{"formula": "Co(CO)₂(NO) + CH₄ → CoH(CH₃)(CO)₂(NO) (gas phase, oxidative addition)", "xc": "ωB97X-D3(BJ)", "remark": "spin-contaminated; a species has a lower, rearranged form; the path may end in a higher isomer of the product", "Hirshfeld charge of the cobalt atom in the product [e]": 0.01}
{"formula": "the gas-phase oxidative addition Co(CO)2(NO) + NH3 → CoH(NH2)(CO)2(NO)", "xc": "ωB97X-D3(BJ)", "remark": "spin-contaminated; a species has a lower, rearranged form; the path may end in a higher isomer of the product", "Hirshfeld charge of the cobalt atom in the product [e]": 0.03}
{"formula": "gas-phase reaction CoCp(CO) + Si(OH)(OSiH3)3 → CoH(OSi(OSiH3)3)Cp(CO)", "case": "second reactant: a molecular model of a lone silanol; surface modeled: silica", "xc": "ωB97X-D3(BJ)", "Hirshfeld charge of the cobalt atom in the product [e]": 0.13}